{"compound": "interstitial oxygen at the (114)/[1-10] symmetric tilt boundary in MoSi2 (C11b structure)", "system": "minimum-energy interstitial configuration, one solute per 0.81 nm²", "method": "r2SCAN meta-GGA", "remark": "not checked against measurements", "segregation energy referenced to an interstitial site in bulk MoSi2 (negative values favor segregation) [eV]": -2.86}
{"compound": "H interstitial at the coincidence interface between tetragonal MoSi2(110) and N-terminated TaN(0001) (WC structure)", "system": "Γ = 1/0.71 atoms/nm², 4:9 interface supercell, twisted by 0.1°, TaN lattice strained 2.8% and 2.5%", "method": "r2SCAN meta-GGA", "remark": "not checked against measurements; an idealized interface, with no sites tried inside the TaN", "E_seg,min (bulk interstitial reference in MoSi2, negative = bound) [eV]": -1.92}
{"compound": "tetragonal-phase MoSi2(110) / TiN(111) (N-terminated) coincidence interface containing interstitial B", "system": "Γ = 1/0.71 atoms/nm², 4:9 interface supercell, twisted by 0.1°, TiN lattice strained 0.9% and 0.6%", "method": "r2SCAN meta-GGA", "remark": "not checked against measurements; an idealized interface, with no sites tried inside the TiN", "E_seg,min (bulk interstitial reference in MoSi2, negative = bound) [eV]": -2.98}
{"compound": "interstitial N at the coincidence interface of tetragonal MoSi2(110) with bcc Ta(110)", "system": "1 solute per 1.06 nm², 3:7 surface unit cell match, twist angle 24.7°, Ta strain 1.4% and -3.1%", "method": "RPBE", "remark": "not checked against measurements; an idealized interface, with no sites tried inside the Ta", "E_seg,min (bulk interstitial reference in MoSi2, negative = bound) [eV]": -4.84}